Simulation summary

compound, symmetry, case, method, remark, result
Mo₂Ru, P4/mmm, -, r²SCAN, -, "resistivity times mean free path, ρλ (along c) 6.872 10⁻¹⁶ Ω m²"
GeN₄SiSr₂, I4̄, -, PBEsol, -, mean electron effective mass 0.33 m_e
PbSiSnSr₂, Pm, -1.2% biaxial strain in the (010) plane, r²SCAN, -, longest distance from Pb to its first shell of neighbours 2.678 Å; strain normal to the (010) plane 0.488 %
BMg₃N₃, P4/mmm, "+3% biaxial strain in the (001) plane, other dimensions held", PBEsol, doubtful: the gap is so narrow that the bands may be crossed or inverted, calculated band gap 0.03 eV
ordered Si₀.₃Ge₀.₇, R3m, -, r²SCAN, -, density 4.487 g/cm³; mean distance to the nearest neighbour 2.416 Å; lattice constant a 3.959 Å; lattice constant c 48.48 Å; mean distance from the Si site to its 4 nearest neighbours 2.407 Å
MgO₇Sb₂Zn, C2, -, PBEsol, -, bulk modulus 76 GPa
Ag₂Al₂S₂SeTe, P1, -, r²SCAN, -, density 4.635 g/cm³; mean distance to the nearest neighbour 2.399 Å; lattice constant a 5.902 Å; lattice constant b 6.042 Å; lattice constant c 6.756 Å; mean distance from the Ag site to its 4 nearest neighbours 2.661 Å
Bi₂Li₉Sb, Immm, -, PET-OMAD-S (machine-learned potential), -, formation energy -0.60 eV/atom
NOSb, P3₂, -, DD-RSH-CAM, -, calculated band gap 2.90 eV
Ca₃Fe₂O₅, Immm, -, r²SCAN, without LO-TO splitting, highest zone-center phonon frequency 620 cm-1
Ba2Zn3Si, P-6m2, -, optPBE-vdW, -, volume 28.4 Å³/atom
CaSnZn, P4/nmm, -, r²SCAN, -, lattice constant a 4.523 Å; lattice constant c 7.190 Å; density 5.062 g/cm³; mean distance to the nearest neighbour 2.931 Å
Ni₃SiZn₃, R3̄m, -, r2SCAN+rVV10, -, formation energy -0.24 eV/atom
PbPd₆Sn, Fm3̄m, -, PET-OMAD-S (machine-learned potential), -, formation energy -0.42 eV/atom
AuPd₃Zn₄, P4/mmm, -, HSE06, doubtful: it includes the strain energy of another functional's geometry, formation energy -0.60 eV/atom
AlBP₂, R3m, at 3 GPa, r2SCAN-L, -, volume 15.5 Å³/atom